Simulation summary

Crystal & System & Functional & Remark & Result \\
\hline
bare RuAl(110) & Si atom (in SiH2; bonded to 2 H, and to 2 Ru of the surface) of reacted SiH4 (split into SiH2 (on Ru) and 2 × H (on Ru)), coverage 1.00 per nm² & RPBE ΔSCF on r2SCAN+rVV10 geometries & its lab check passed, but had no case like this; other products may be lower & core-level Si 2p3/2 binding energy (from the Fermi level, calibrated to one measured line) 98.82 eV \\
bare Si(100) slab with p(2×2) dimer buckling & surface Si atom (bonded to 3 Si, and to S of the adsorbate; 0.3 Å below the adsorbate-free surface's top heavy atom) beside reacted EtSH (split into C2H5S (on Si) and H (on Si)), coverage = 0.85/nm2 & r2SCAN ΔSCF on r2SCAN+rVV10 geometries & its lab check passed, but had no case like this; other products may be lower & core-level Si 2p3/2 binding energy (from the vacuum level of the adsorbate-free surface, calibrated to one measured line) 104.86 eV; core-level Si 2p3/2 binding-energy shift (relative to the substrate's own line) 0.62 eV; initial-state part of the Si 2p3/2 shift (relative to the substrate's own line) 0.45 eV; final-state (screening) part of the Si 2p3/2 shift (relative to the substrate's own line) 0.17 eV \\
OH-terminated α-cristobalite SiO$_{2}$(101) bearing 4.9 single Si–OH groups per square nanometer & Si atom (in C4H12NOSi; bonded to H, O and N, and to O of the surface) of the adsorbed product of the step O-SiH2(NEt2)* + N2O → O-SiH(NEt2)(OH)* + N2 (earlier: SiH2(NEt2)2 binds at O-H and loses NEt2 as HNEt2), coverage = 0.61/nm2 & HSE06 ΔSCF on r2SCAN+rVV10 geometries & its lab check passed, but had no case like this; the product may have lower forms & core-level Si 2p3/2 binding energy (from the vacuum level of the adsorbate-free surface, calibrated to one measured line) 107.61 eV; core-level Si 2p3/2 binding-energy shift (relative to the substrate's own line) -1.08 eV \\
clean amorphous InGaZnO$_{4}$ & Si atom (in a molecule with no bond to the surface; bonded to 3 H and Si; one of 2 alike) of intact adsorbed Si2H6, coverage = 0.86/nm2 & r2SCAN ΔSCF on r2SCAN+rVV10 geometries & its lab check passed, but had no case like this; one small patch, and a learned potential made the glass; at best metastable, as a reacted form is lower & core-level Si 2p3/2 binding energy (from the vacuum level of the adsorbate-free surface, calibrated to one measured line) 105.93 eV \\
bare (010) surface of NiSi (space group Pnma, b < a and b < c) & surface Si atom (bonded to H, 4 Ni and Si; 0.2 Å above the adsorbate-free surface's top heavy atom) beside reacted EtSH (split into C2H5S (on Si) and H (on Si)), coverage = 0.89/nm2 & RPBE ΔSCF on r2SCAN+rVV10 geometries & its lab check passed, but had no case like this; the thin slab distorts; the surface is metastable, as it has a lower form; other products may be lower & core-level Si 2p3/2 binding energy (from the Fermi level, calibrated to one measured line) 99.24 eV; core-level Si 2p3/2 binding-energy shift (relative to the substrate's own line) -0.43 eV \\
adsorbate-free CoSi$_{2}$(111) cut to expose an intact Si-Co-Si sandwich layer & surface Si atom (bonded to 3 Co and 3 Si, and to Ta of the adsorbate; level with the adsorbate-free surface's top heavy atom) beside intact adsorbed TaCl5, coverage = 0.91/nm2 & r2SCAN ΔSCF on r2SCAN+rVV10 geometries & its lab check passed, but had no case like this; at best metastable, as a reacted form is lower & core-level Si 2p3/2 binding energy (from the Fermi level, calibrated to one measured line) 98.64 eV; core-level Si 2p3/2 binding-energy shift (relative to the substrate's own line) -0.75 eV; initial-state part of the Si 2p3/2 shift (relative to the substrate's own line) -0.42 eV; final-state (screening) part of the Si 2p3/2 shift (relative to the substrate's own line) -0.33 eV \\
non-crystalline Si$_{3}$N$_{4}$ functionalized with NH$_{2}$ at 4.3 groups/nm² and NH at 4.3 groups/nm² & Si atom (in F3Si; bonded to 3 F, and to N of the surface) of reacted SiF4 (split into F3Si (on N) and F (on Si)), coverage = 0.86/nm2 & HSE06 ΔSCF on r2SCAN+rVV10 geometries & its lab check passed, but had no case like this; one small patch, and a learned potential made the glass; the surface is metastable, as it has a lower form; other products may be lower & core-level Si 2p3/2 binding energy (from the vacuum level of the adsorbate-free surface, calibrated to one measured line) 108.00 eV; core-level Si 2p3/2 binding-energy shift (relative to the substrate's own line) 2.73 eV \\